Simulation summary

According to r2SCAN, ZrTiIr6 (R-3m) (2 + 2 superlattice) has a cell volume per atom of 15.0 A^3/atom.

According to PBEsol, HfNi4Hg (F-43m) has a cell volume per atom of 13.0 A^3/atom.

According to vdW-DF-cx, Pt3Au (Pm-3m) has a cell volume per atom of 15.7 A^3/atom.

At the r2SCAN level, Sr2CuBi (Fm-3m) shows a cell volume per atom of 31.3 A^3/atom.